With ωB97M-V//ωB97X-D3(BJ), we obtain for gaseous Ti(NCO)(NMe2)3 (name: tris(dimethylamido)(isocyanato)titanium) (remark: not checked against measurements) a vertical ionization energy of 8.23 eV, an adiabatic ionization energy of 7.38 eV, an adiabatic electron affinity of 1.01 eV and an anion vertical detachment energy of 1.67 eV.
Calculations on gaseous Y(OH)(OEt)2 (name: diethoxo(hydroxo)yttrium) with PBE0-D3(BJ)//ωB97X-D3(BJ) (remark: not checked against measurements) yield a vertical ionization energy of 8.81 eV, an adiabatic ionization energy of 8.40 eV, a vertical electron affinity of 0.29 eV, an adiabatic electron affinity of 0.49 eV and an anion vertical detachment energy of 0.68 eV.
Calculations on gaseous Mo(C2H4)(CO)3 (name: tricarbonyl(ethylene)molybdenum) with CCSD(T)//ωB97X-D3(BJ) (remark: not checked against measurements) yield a vertical ionization energy of 7.83 eV, an adiabatic ionization energy of 7.57 eV, a vertical electron affinity of 1.32 eV, an adiabatic electron affinity of 1.60 eV and an anion vertical detachment energy of 1.91 eV.
Calculations on gaseous ScH(NMe2)2 (name: bis(dimethylamido)hydridoscandium) with PBE0-D3(BJ)//ωB97X-D3(BJ) (remark: not checked against measurements) yield a vertical ionization energy of 7.60 eV, an adiabatic ionization energy of 7.30 eV, an adiabatic electron affinity of 0.36 eV and an anion vertical detachment energy of 0.60 eV.
Calculations on gaseous CoCp(py) (name: (cyclopentadienyl)(pyridine)cobalt) with r2SCAN-D4//ωB97X-D3(BJ) (remark: not checked against measurements) yield a vertical ionization energy of 5.72 eV, an adiabatic ionization energy of 5.73 eV, a vertical electron affinity of 0.30 eV, an adiabatic electron affinity of 0.66 eV and an anion vertical detachment energy of 0.66 eV.
Calculations on gaseous SePh2 (name: diphenylselenium) with r2SCAN-D4//ωB97X-D3(BJ) (remark: not checked against measurements) yield a vertical ionization energy of 7.43 eV and an adiabatic ionization energy of 7.28 eV.
With r2SCAN-D4//ωB97X-D3(BJ), we obtain for gaseous TaO(OH)(OtBu)2 (name: bis(tert-butoxo)(hydroxo)oxotantalum) (remark: not checked against measurements) a vertical ionization energy of 9.12 eV and an adiabatic ionization energy of 8.99 eV.
With CCSD(T)//ωB97X-D3(BJ), we obtain for gaseous RhCp(C2H4) (name: (cyclopentadienyl)(ethylene)rhodium) (remark: not checked against measurements) a vertical ionization energy of 7.01 eV, an adiabatic ionization energy of 6.70 eV, a vertical electron affinity of 0.64 eV and an adiabatic electron affinity of 1.04 eV.
With B2GP-PLYP-D3(BJ)//ωB97X-D3(BJ), we obtain for gaseous NbCl4(NHtBu) (name: (tert-butylamido)tetrachloroniobium) (remark: not checked against measurements) a vertical ionization energy of 9.88 eV, a vertical electron affinity of 2.12 eV, an adiabatic electron affinity of 2.67 eV and an anion vertical detachment energy of 2.91 eV.
With ωB97M-V//ωB97X-D3(BJ), we obtain for gaseous TiCl2(NEtMe) (name: dichloro(ethylmethylamido)titanium) (remark: not checked against measurements; unsure, as CCSD(T) disagrees) a vertical ionization energy of 7.90 eV.
Calculations on gaseous Cr(C6H6)(CO)2 (name: (benzene)dicarbonylchromium) with B2GP-PLYP-D3(BJ)//ωB97X-D3(BJ) (remark: not checked against measurements; a ground state's spin is unsure; spin-contaminated) yield a vertical ionization energy of 6.50 eV, an adiabatic ionization energy of 6.17 eV, a vertical electron affinity of 0.49 eV and an adiabatic electron affinity of 1.00 eV.
Calculations on gaseous Cr(CO)5(NCMe) (name: (acetonitrile)pentacarbonylchromium) with ωB97M-V//ωB97X-D3(BJ) (remark: not checked against measurements; far from the other functionals; the double hybrid and the other functionals disagree) yield a vertical ionization energy of 7.04 eV and an adiabatic ionization energy of 6.60 eV.
With r2SCAN-D4//ωB97X-D3(BJ), we obtain for gaseous FeI2(CO) (name: carbonyldiiodoiron) (remark: not checked against measurements; this method's vertical and adiabatic electronic energies are in an impossible order, so at least one is poor) a vertical ionization energy of 8.49 eV and an adiabatic ionization energy (the cation is rearranged) of 8.81 eV.
With ωB97M-V//ωB97X-D3(BJ), we obtain for gaseous Y(NCO)3 (name: tris(isocyanato)yttrium) (remark: not checked against measurements) a vertical ionization energy of 10.78 eV, an adiabatic ionization energy of 10.14 eV, a vertical electron affinity of 1.38 eV, an adiabatic electron affinity of 1.58 eV and an anion vertical detachment energy of 1.86 eV.
Calculations on gaseous CrO2(OH)(OiPr) (name: hydroxo(isopropoxo)dioxochromium) with ωB97M-V//ωB97X-D3(BJ) (remark: not checked against measurements; the double hybrid and the other functionals disagree) yield a vertical ionization energy of 10.69 eV, a vertical electron affinity of 2.08 eV, an adiabatic electron affinity of 2.93 eV and an anion vertical detachment energy of 3.91 eV.
With PBE0-D3(BJ)//ωB97X-D3(BJ), we obtain for gaseous YCl3(PMe3) (name: trichloro(trimethylphosphine)yttrium) (remark: not checked against measurements) a vertical ionization energy of 9.75 eV, an adiabatic ionization energy of 8.48 eV, an adiabatic electron affinity of 0.61 eV and an anion vertical detachment energy of 1.19 eV.
With B2GP-PLYP-D3(BJ)//ωB97X-D3(BJ), we obtain for gaseous LaCp2(SH) (name: bis(cyclopentadienyl)(sulfanyl)lanthanum) (remark: not checked against measurements) a vertical ionization energy of 8.39 eV, an adiabatic ionization energy of 7.68 eV, a vertical electron affinity of 0.48 eV, an adiabatic electron affinity of 0.60 eV and an anion vertical detachment energy of 0.62 eV.
With PBE0-D3(BJ)//ωB97X-D3(BJ), we obtain for gaseous InCl2(hmds) (name: (bis(trimethylsilyl)amido)dichloroindium) (remark: not checked against measurements) a vertical ionization energy of 8.60 eV, an adiabatic ionization energy of 8.11 eV, a vertical electron affinity of 0.40 eV, an adiabatic electron affinity of 1.96 eV and an anion vertical detachment energy of 3.14 eV.
Calculations on gaseous La(NMe2)3 (name: tris(dimethylamido)lanthanum) with PBE0-D3(BJ)//ωB97X-D3(BJ) (remark: not checked against measurements) yield a vertical ionization energy of 6.58 eV, an adiabatic ionization energy of 6.37 eV, a vertical electron affinity of 0.27 eV, an adiabatic electron affinity of 0.42 eV and an anion vertical detachment energy of 0.52 eV.
Calculations on gaseous In(CF3)3 (name: tris(trifluoromethyl)indium) with ωB97M-V//ωB97X-D3(BJ) (remark: not checked against measurements; probably too low, as the hole spreads too widely) yield a vertical ionization energy of 11.16 eV.
Calculations on gaseous Mg(NHMe)(NEtMe) (name: (ethylmethylamido)(methylamido)magnesium) with r2SCAN-D4//ωB97X-D3(BJ) (remark: not checked against measurements) yield a vertical ionization energy of 6.79 eV, an adiabatic ionization energy of 6.66 eV, an adiabatic electron affinity of 0.47 eV and an anion vertical detachment energy of 1.08 eV.
Calculations on gaseous CrO2H(NMe2) (name: (dimethylamido)hydridodioxochromium) with PBE0-D3(BJ)//ωB97X-D3(BJ) (remark: not checked against measurements) yield a vertical ionization energy of 9.91 eV.
With CCSD(T)//ωB97X-D3(BJ), we obtain for gaseous Mg(NEt2)(OH) (name: (diethylamido)(hydroxo)magnesium) (remark: not checked against measurements) a vertical ionization energy of 7.50 eV, an adiabatic ionization energy of 7.27 eV, an adiabatic electron affinity of 0.27 eV and an anion vertical detachment energy of 1.00 eV.
With ωB97M-V//ωB97X-D3(BJ), we obtain for gaseous AsMe2(NiPr2) (name: (diisopropylamino)dimethylarsine) (remark: not checked against measurements) a vertical ionization energy of 7.49 eV.
Calculations on gaseous ZnHPh (name: hydrido(phenyl)zinc) with CCSD(T)//ωB97X-D3(BJ) (remark: not checked against measurements) yield a vertical ionization energy of 9.16 eV and an adiabatic ionization energy of 8.87 eV.
Calculations on gaseous CrO2(NMe2)2 (name: bis(dimethylamido)dioxochromium) with PBE0-D3(BJ)//ωB97X-D3(BJ) (remark: not checked against measurements; the double hybrid and the other functionals disagree) yield a vertical ionization energy of 7.74 eV, an adiabatic ionization energy of 7.41 eV, a vertical electron affinity of 1.08 eV, an adiabatic electron affinity of 1.99 eV and an anion vertical detachment energy of 2.61 eV.
With PBE0-D3(BJ)//ωB97X-D3(BJ), we obtain for gaseous NiF(iPr-amd) (name: (N,N'-diisopropylacetamidinato)fluoronickel) (remark: not checked against measurements) a vertical ionization energy of 7.70 eV, an adiabatic electron affinity of 1.04 eV and an anion vertical detachment energy of 1.36 eV.
With CCSD(T)//ωB97X-D3(BJ), we obtain for gaseous HfCp(OMe) (name: (cyclopentadienyl)(methoxo)hafnium) (remark: not checked against measurements) a vertical ionization energy of 6.23 eV, an adiabatic ionization energy of 5.95 eV, a vertical electron affinity of 0.31 eV, an adiabatic electron affinity of 0.37 eV and an anion vertical detachment energy of 0.40 eV.
With r2SCAN-D4//ωB97X-D3(BJ), we obtain for gaseous TeH(NEt2) (name: (diethylamido)hydridotellurium) (remark: not checked against measurements) a vertical ionization energy of 7.95 eV, an adiabatic electron affinity (the anion is in loosely held pieces) of 1.01 eV and an anion vertical detachment energy (the anion is in loosely held pieces) of 2.38 eV.
Calculations on gaseous SeH(hmds) (name: (bis(trimethylsilyl)amido)hydridoselenium) with PBE0-D3(BJ)//ωB97X-D3(BJ) (remark: not checked against measurements) yield a vertical ionization energy of 8.37 eV, an adiabatic ionization energy of 7.18 eV, an adiabatic electron affinity of 0.85 eV and an anion vertical detachment energy of 2.66 eV.
Calculations on gaseous BMe2(hfac) (name: (hexafluoroacetylacetonato)dimethylborane) with B2GP-PLYP-D3(BJ)//ωB97X-D3(BJ) (remark: not checked against measurements) yield a vertical ionization energy of 9.94 eV, an adiabatic ionization energy of 9.06 eV, a vertical electron affinity of 1.63 eV, an adiabatic electron affinity of 2.17 eV and an anion vertical detachment energy of 2.59 eV.
Calculations on gaseous Si(OMe)3(acac) (name: (acetylacetonato)trimethoxysilane) with r2SCAN-D4//ωB97X-D3(BJ) (remark: not checked against measurements) yield a vertical ionization energy of 8.27 eV, an adiabatic ionization energy of 7.79 eV, a vertical electron affinity of 0.29 eV, an adiabatic electron affinity of 0.93 eV and an anion vertical detachment energy of 1.30 eV.